When a substitutional Nb atom (Nb_Si) in diamond cubic Si (space group Fd-3m, No. 227) (charge 0, spin 1/2, about D2d symmetry, nucleus: Si with 4 Si at 2.35 to 2.36 Å, 4.5 Å from the atom with the most spin, mean of 4 alike) is calculated with PBEsol on HSE06 geometries, the net unpaired spin inside the atomic Voronoi polyhedron is 0.004 electrons.

We ran PBEsol on HSE06 geometries on an O monovacancy paired with a Sn atom occupying a Si lattice site (V_O–Sn_Si) in α-quartz SiO2 (charge +1, spin 1/2, about C1 symmetry, nucleus: Si with 4 O at 1.60 to 1.62 Å, 3.31 Å from the atom with the most spin) (remark: this charge is never the stable one) and found that its net unpaired spin inside the atomic Voronoi polyhedron is 0.008 electrons.